According to DFT (r2SCAN), Co2AuCuN in No. 123 (remark: not the ground state) has a formation enthalpy of 0.09 eV/atom.
At the DFT-PBEsol level, W4Cr9 in R-3m (-2.4% biaxial strain in the (0001) plane, other dimensions held) shows a D(E) averaged from about 0.4 eV below to about 0.4 eV above E_F of 1.065 states/eV per atom, an E_strain of 33.04 meV/atom and a ⟨σ_∥⟩ (tension positive) of -18.41 GPa.
According to hybrid DFT (HSE06), KMnBiCl6 in No. 149 (AFM, alternating (10-10) planes) has a largest local spin magnetic moment μ_spin of 4.577 μB.
According to MACE-MPA-0 (machine-learned potential), TaAl2 in P6422 has a mean atomic volume of 16.6 A^3/atom.
According to vdW-DF-C09, Ba2Zn7Tl in No. 115 (remark: doubtful: it includes the strain energy of another functional's geometry) has a formation enthalpy of -0.14 eV/atom.
According to hybrid DFT (HSE06), MgHg4S5 in No. 156 (ordered P3m1 structure with 10% unlike-atom pairs) has a mass per unit volume of 6.452 g/cc, an avg. NN distance r_NN of 2.533 Å, an a of 4.166 Å and a c-axis length of 33.80 Å.
According to DFT-PBEsol, Ba2AlGeP in P21/m (on the lattice of Ba2AlSnP) has a bulk modulus K of 21 GPa.
According to DFT (r2SCAN), Cs2ReF6 in No. 164 ((0001) biaxial strain, ε = -0.75%) has a magnetic moment per atom of 0.33 Bohr magnetons per atom.
At the DFT-PBEsol level, ZnRhF6 in No. 143 shows a formation enthalpy of -1.76 eV/atom.
At the DFT (r2SCAN) level, TiVO4 in No. 109 (uniaxial strain ε = +2% along [100]) shows a magnetic moment per atom of 0.17 Bohr magnetons per atom.
According to PET-OMAD-S (machine-learned potential), Cd4ZnSTeSe3 in No. 5 (uniaxial strain ε = +1.6% along [010]) has an E_strain of 0.575 meV/atom and a longitudinal stress in uniaxial tension (+) or compression (−) of 0.439 GPa.
According to DFT (r2SCAN), YCoMn in Pmma has a D(E) averaged from about 0.2 eV below to about 0.2 eV above E_F of 0.950 states/eV per atom, a modulus of rigidity (Hill average) of 46.59 GPa, a polycrystalline Young's modulus (Hill) of 124.5 GPa, a polycrystalline Poisson's ratio ν (Hill average) of 0.336, an aggregate compressional wave velocity V_P of 5.393 km/s and a polycrystalline shear wave velocity of 2.682 km/s.